First-principles data

| Crystal | Symmetry | System | Theory | Result |
|---|---|---|---|---|
| CoAg | P-6m2 | - | PET-OMat-S (machine-learned potential) | cell volume per atom 14.6 A^3/atom |
| orthorhombic TiV<sub>2</sub>NbO<sub>8</sub> | Cmm2, orthorhombic | [001], [100] shear strain component = +1.5% | DFT (PBEsol) | calculated electronic band gap 0.00 eV |
| trigonal Cu<sub>2</sub>InScO<sub>4</sub> | P-3m1, trigonal | - | DFT (r2SCAN) | cell volume per atom 13.2 A^3/atom |
| ZrSnTe<sub>4</sub> | - | 2D sheet, biaxial strain ε<sub>∥</sub> = +3.2% | DFT (PBEsol) | mean distance to the closest neighbouring atom 2.914 angstrom; z<sub>max</sub> − z<sub>min</sub> of the atomic positions 3.463 angstrom; d<sub>min</sub>(Te–first shell) 2.903 angstrom; maximum first-shell bond length around tellurium 3.056 angstrom |